Computed values

With HSE06 ΔSCF on r2SCAN+rVV10 geometries, we obtain for a C atom (in a molecule with no bond to the surface; bonded to 3 H and C; one of 2 alike) of intact adsorbed Hf(MeCp)2Me(OMe) on OH-terminated amorphous SiO$_2$ (4.1 OH nm⁻²) (surface concentration Γ = 0.69 nm⁻²) (remark: its lab check passed, but had no case like this; one small patch, and a learned potential made the glass; the surface is metastable, as it has a lower form) a C 1s binding energy (referenced to the vacuum level of the adsorbate-free surface, calibrated to one measured line) of 290.43 eV. Calculations on a C atom (in C2H5O; bonded to 3 H and C) of reacted EtOH (split into C2H5O (on Hf) and H (on O)) on bare (001) surface of monoclinic HfO$_2$ (surface concentration Γ = 0.95 nm⁻²) with r2SCAN ΔSCF on r2SCAN+rVV10 geometries (remark: its lab check passed, but had no case like this; the surface is metastable, as it has a lower form; other products may be lower) yield a C 1s binding energy (referenced to the vacuum level of the adsorbate-free surface, calibrated to one measured line) of 290.29 eV. Calculations on a C atom (in C2H6N; bonded to 3 H and N; one of 2 alike) of reacted Ta(NMe2)5 (split into C8H24N4Ta (on Al and O) and C2H6N (on Al)) on bare α-Al2O3(0001) (coverage 0.73 per nm²) with r2SCAN ΔSCF on r2SCAN+rVV10 geometries (remark: its lab check passed, but had no case like this; other products may be lower) yield a C 1s binding energy (referenced to the vacuum level of the adsorbate-free surface, calibrated to one measured line) of 289.96 eV. Calculations on a C atom (bonded to H and 2 C) of intact adsorbed acetylacetone (enol) on adsorbate-free Cu(111) (surface concentration Γ = 1.14 nm⁻²) with r2SCAN ΔSCF on r2SCAN+rVV10 geometries (remark: its lab check passed, but had no case like this) yield a C 1s binding energy (referenced to the Fermi level, calibrated to one measured line) of 284.39 eV. Calculations on a C atom (in C3H8N; bonded to 3 H and C) of the adsorbed product of the step Si-H* + Hf(NEtMe)4 → Si-NEtMe* + HfH(NEtMe)3 on silicon (100) surface in the 2×1 reconstruction with one hydrogen atom bonded to each dimer atom (surface concentration Γ = 0.85 nm⁻²) with r2SCAN ΔSCF on r2SCAN+rVV10 geometries (remark: the product may have lower forms) yield a C 1s binding energy (referenced to the vacuum level of the adsorbate-free surface, calibrated to one measured line) of 289.49 eV. With r2SCAN ΔSCF on r2SCAN+rVV10 geometries, we obtain for a C atom (in CO; bonded to O, and to 3 Ru of the surface) of reacted tricarbonyl(1,3-cyclohexadiene)ruthenium (split into C8H8O2Ru (on Ru) and CO (on Ru)) on adsorbate-free Ru(0001) (surface concentration Γ = 0.99 nm⁻²) (remark: its lab check passed, but had no case like this; other products may be lower) a C 1s binding energy (referenced to the Fermi level, calibrated to one measured line) of 285.03 eV. Calculations on a C atom (in C4H10AlO; bonded to 3 H and C; one of 2 alike) of the adsorbed product of the step N-H* + AlMe2(OiPr) → N-AlMe(OiPr)* + CH4 on NH$_2$/NH-terminated β-Si$_3$N$_4$(0001) with 6.0 NH$_2$ nm⁻² and 6.0 NH nm⁻² (surface concentration Γ = 0.67 nm⁻²) with r2SCAN ΔSCF on r2SCAN+rVV10 geometries (remark: its lab check passed, but had no case like this; the product may have lower forms) yield a C 1s binding energy (referenced to the vacuum level of the adsorbate-free surface, calibrated to one measured line) of 288.71 eV. Calculations on a C atom (bonded to 2 F and C, and to Mo of the surface; one of 2 alike) of intact adsorbed hexafluorobutadiene on Mo(110)-(2×1) with 0.5 ML of O in threefold hollow sites (surface concentration Γ = 0.89 nm⁻²) with RPBE ΔSCF on r2SCAN+rVV10 geometries (remark: its lab check passed, but had no case like this; a bond of the surface opens) yield a C 1s binding energy (referenced to the Fermi level, calibrated to one measured line) of 287.56 eV. With PBEsol ΔSCF on r2SCAN+rVV10 geometries, we obtain for a C atom (in CH3; bonded to 3 H, and to O of the surface) of reacted AlMe2Cl (split into CH3AlCl (on O) and CH3 (on O)) on bare amorphous InGaZnO4 (coverage 0.86 per nm²) (remark: its lab check passed, but had no case like this; one small patch, and a learned potential made the glass; other products may be lower) a C 1s binding energy (referenced to the vacuum level of the adsorbate-free surface, calibrated to one measured line) of 292.40 eV. With PBEsol ΔSCF on r2SCAN+rVV10 geometries, we obtain for a C atom (bonded to 3 H and C) of intact adsorbed EtOH on adsorbate-free Rh(111) (surface concentration Γ = 1.01 nm⁻²) a C 1s binding energy (referenced to the Fermi level, calibrated to one measured line) of 284.40 eV.